First-principles data

FeB-type hafnium monosilicide in Pnma, $\mathrm{V_{Hf}}^{0}$ center, 32-atom cell, Hf-rich
functional: PBE
formation energy: 3.5 eV